With LAK on r2SCAN geometries, we obtain for an H atom (neighbours Zn at 1.69 Å (which has 4 O), In at 1.94 Å (5 O); nearest O at 2.39 and 2.48 Å) at an O vacancy with one H 3.0 Å away (charge 0; as H on metal; the missing O was bonded to 1 In, 1 Ga and 1 Zn; the metals nearest to the vacant site are Zn at 1.7 Å, In at 2.1 Å, Ga at 2.5 Å, Zn at 3.2 Å and Zn at 3.5 Å) in melt-quenched amorphous InGaZnO₄ (quench rate 270 K/ps) (remark: not checked against measurements; a learned potential made the glass; this form is never the stable one in HSE06) a ¹H a_iso of 8.5 MHz, a smallest-magnitude principal value of the ¹H hyperfine tensor of 7.6 MHz, an intermediate-magnitude principal value of the ¹H hyperfine tensor of 7.7 MHz and a principal hyperfine parameter A_ii of ¹H (largest in magnitude) of 10.2 MHz.